With HSE06+rVV10 on r2SCAN+rVV10 geometries, we obtain for single Na atom on freestanding pristine monolayer GaSe (remark: not checked against measurements) a ΔE‡ for passage through the sheet, relative to the landing site of 1.51 eV.

With PBEsol on rescaled r2SCAN geometries, we obtain for an additional O atom in a-Ta₅₀N₃₂O₁₈ (mean over cells, most stable site half filled in equilibrium with ideal triplet O2 gas) (remark: not checked against measurements; a learned potential made the glass) a base-10 logarithm of the gas pressure in bar at 25 °C of -130.1, a base-10 logarithm of the gas pressure in bar at 100 °C of -102.0 and a base-10 logarithm of the gas pressure in bar at 400 °C of -52.3.

With transition-state theory on rev-vdW-DF2//r2SCAN+rVV10, we obtain for MoO2Cl2 adsorbed on a full inhibitor layer of methanesulfonic acid (bound by MeSO3H + NH2* → CH3SO3* + NH3; 3.4 per nm²), less one molecule per cell, on a-Si₃N₄ with an areal density of 4.3 per nm² for NH₂ and 4.3 per nm² for NH (1.16 nm² cell, gas at 10 Pa) (remark: not checked against measurements; one patch of a glass that a learned potential made; the slab has a lower form; with estimated vibrations) a log10 θ_mol,eq (fractional, non-reactive) at 400 °C of -7.2.

Calculations on the dissociation of gaseous ZrO₂⁺ into ZrO and O⁺ with ωB97M-V//ωB97X-D3(BJ) (remark: not checked against measurements; a ground state's spin is unsure; spin-contaminated) yield a reaction energy for dissociation at 0 K of 11.20 eV.

Calculations on thermal-mode ALD of NiSi, step 1 Ni(CO)₄, step 2 SiH₄, step 3 H₂, on the NiSi(111) growth surface with both Ni and Si in the terminating layer (doses: 10 Pa for 2 s then 100 Pa for 10 s then 100 Pa for 10 s, with 5 s purges) with a mean-field microkinetic model on optB88-vdW//rev-vdW-DF2 (worse than guessing on published processes) (remark: this model missed its lab check; growth from the precursor alone may be false; the model has no sink for the precursor's carbon, so any that stays limits growth; unlimited, CVD-like growth from an endless supply of gas, off the film's composition, with solid C favoured; the amount may depend on the film's assumed reach) yield a net Ni loading per cycle at T = 300 °C of 61 atoms/nm², a net Si loading per cycle at T = 300 °C of 120 atoms/nm², a net Ni loading per cycle at T = 400 °C of 91 atoms/nm² and a net Si loading per cycle at T = 400 °C of 180 atoms/nm².

With RPBE//r2SCAN+rVV10, we obtain for the etch step *RhCl + *Cl → RhCl2(g) (the Rh is an adatom, and takes Cl from the terrace) on Rh(111) with 6.0×10¹⁴ cm⁻² Cl adsorbed on the terrace (0.99 nm² cell) (remark: not checked against measurements; another form of the site takes a further ligand with no barrier; its electronic state is in doubt; other bonds change too; r2SCAN+rVV10's magnetism here may be an artefact; the open-shell product is less sure) an overall barrier including desorption (largest rise from any state to a later one) of 2.09 eV.

Calculations on the reaction O-H* + Hf(NMe2)4 → O-Hf(NMe2)3* + HNMe2 (Hf(NMe2)4 = tetrakis(dimethylamido)hafnium) at a full inhibitor layer of ethanol (bound by EtOH + OH* → C2H5O* + H2O; 5.9 per nm²), less one molecule per cell, on OH-terminated amorphous HfO₂ (6.7 OH nm⁻²) (1.19 nm² cell, gas at 10 Pa) with transition-state theory on ωB97M-V//r2SCAN+rVV10 (remark: not checked against measurements; an unconfirmed saddle; one patch of a glass that a learned potential made; with estimated vibrations) yield an Arrhenius activation energy E_a with the adsorbed state as initial state, T = 250 °C of 0.81 eV, a common logarithm of the forward reaction rate coefficient (per second, from the adsorbed state) at 250 °C of 2.1, a decadic logarithm of the reverse reaction rate constant, k in s⁻¹, at 250 °C of 12.0 and a log10 of the reactive sticking coefficient at 250 °C of -8.8.

With PBE0-D3(BJ)//ωB97X-D3(BJ), we obtain for the gas-phase dissociative ionization e⁻ + RhCp(CO)(PH3) → RhCp(PH3)⁺ + CO + 2 e⁻ (remark: not checked against measurements) a minimum energy thermochemically required for the reaction at 0 K of 8.60 eV.